Calculated properties

RPBE on rescaled rev-vdW-DF2 geometries predicts that S adsorbed on Si-terminated ZrSi2(021) (axes c < a < b, 1.6 S atoms/nm², most stable site) (remark: the same calculation in rev-vdW-DF2 missed its lab check on pure metals) has an adsorption energy (S taken from gaseous H2S minus H2, negative if exothermic) of -1.65 eV.

HSE06-D3(BJ) on r²SCAN+rVV10 geometries gives one H2O molecule on free-standing monolayer h-BN with a 13-atom hole (the three rings about one B) whose 9 rim atoms each carry one H (remark: r2SCAN+rVV10 missed its lab check on the few such cases measured) an adsorption energy (in its physisorption well, negative if bound) of -0.290 eV.

rev-vdW-DF2 predicts that atomic N on the Si-terminated NbSi2(10-12) surface (1.0 N atoms/nm², most stable site) (remark: this method missed its lab check on pure metals) has an adsorption energy (N taken from gaseous NH3 minus 3/2 H2, negative if exothermic) of -0.45 eV.

HSE06-D3(BJ) on r²SCAN+rVV10 geometries predicts that one Ar atom on free-standing graphene with a divacancy whose 4 rim atoms each carry one H (remark: r2SCAN+rVV10 missed its lab check on the few such cases measured) has an adsorption energy (in its physisorption well, negative if bound) of -0.120 eV.

r²SCAN+rVV10 on rescaled rev-vdW-DF2 geometries gives surface-bound atomic phosphorus on rhodium (111) (most favorable site, 1.8 P atoms nm⁻²) (remark: the same calculation in rev-vdW-DF2 missed its lab check on pure metals; the slab may have a lower magnetic state) an adsorption energy (P taken from gaseous PH3 minus 3/2 H2, negative if exothermic) of -2.34 eV.

RPBE//r²SCAN+rVV10 gives the reaction GaCH3(g) → GaCH3* (adsorption of a growth species) on clean InN(000-1)-2×2 with In adatoms (1.30 nm² cell) (remark: not checked against measurements; a bond of the slab itself opens) an adsorption energy (negative if bound) of -3.14 eV.

HSE06-D3(BJ)//r²SCAN+rVV10 predicts that the reaction AlCH3(g) → AlCH3* (adsorption of a growth species) on H-covered GaN(000-1) surface (0.75 ML H coverage, 1.05 nm² surface cell) (remark: not checked against measurements) has an adsorption energy (negative if bound) of -1.85 eV.

BEEF-vdW on rescaled rev-vdW-DF2 geometries predicts that C adsorbed on Al-terminated Al3Ti(110) (most favorable site, 1.4 C atoms nm⁻²) (remark: the same calculation in rev-vdW-DF2 missed its lab check on pure metals) has an adsorption energy (C taken from gaseous CH4 minus 2 H2, negative if exothermic) of 2.29 eV.

r²SCAN+rVV10 gives the BH3/cubic TaN(100) adsorption system (bare surface, distorted) (molecular adsorbate, areal density 0.65 nm⁻²) (remark: this method missed its lab check; the thin slab distorts; the surface is metastable, as it has a lower form) an adsorption energy (against half a free B2H6 molecule) of -1.74 eV.

RPBE-D3(0) on r²SCAN+rVV10 geometries gives one Ne atom on free-standing graphene with a single C vacancy (remark: r2SCAN+rVV10 missed its lab check on the few such cases measured) an adsorption energy (in its physisorption well, negative if bound) of -0.033 eV.

RPBE on rescaled rev-vdW-DF2 geometries gives the S adsorbate on a stepped Ir(211) slab (most favorable site, 1.4 S atoms nm⁻²) (remark: the same calculation in rev-vdW-DF2 missed its lab check on pure metals) an adsorption energy (S taken from gaseous H2S minus H2, negative if exothermic) of -2.04 eV.

rev-vdW-DF2 predicts that atomic H on the Mo/Si-terminated tetragonal MoSi2(110) surface (most favorable site, 1.9 H atoms nm⁻²) (remark: this method missed its lab check on pure metals) has an adsorption energy (H taken from gaseous ½ H2, negative if exothermic) of -0.29 eV.

r²SCAN+rVV10 gives the reaction InCH3(g) → InCH3* (adsorption of a growth species) on bare GaAs(110) surface (1.35 nm² surface cell) (remark: not checked against measurements) an adsorption energy (negative if bound) of -1.94 eV.

RPBE on rescaled rev-vdW-DF2 geometries gives atomic C on the Al-terminated Al3Ta(110) surface (1.4 C atoms/nm², most stable site) (remark: the same calculation in rev-vdW-DF2 missed its lab check on pure metals) an adsorption energy (C taken from gaseous CH4 minus 2 H2, negative if exothermic) of 3.01 eV.

RPBE on rescaled rev-vdW-DF2 geometries gives the P adsorbate on a ferromagnetic Ni(111) slab (most favorable site, 2.1 P atoms nm⁻²) (remark: the same calculation in rev-vdW-DF2 missed its lab check on pure metals) an adsorption energy (P taken from gaseous PH3 minus 3/2 H2, negative if exothermic) of -1.19 eV.